Computed values

crystal, case, theory, remark, result
β-phase Si3N4 (0001) surface with areal densities of 6.0 NH2/nm² and 6.0 NH/nm², "band of the Si-N stretch of NH2 bonded to Si (2 modes per cell) at the reacting site before the step N-H* + SiMe3Cl → N-SiMe3* + HCl, computational cell 1.5 nm² in area", r2SCAN+rVV10, not checked against measurements, infrared band strength per cell for out-of-plane polarisation 45 km/mol
In-Ga-O in the amorphous phase (In:Ga at. ratio 1:2), "Ga atom (bonded to 4 O at 1.84 to 1.99 Å), pristine structure from quench run 7", r2SCAN with semicore states, such values missed their lab check; a learned potential made the glass, ⁷¹Ga quadrupolar coupling constant C_Q 27.5 MHz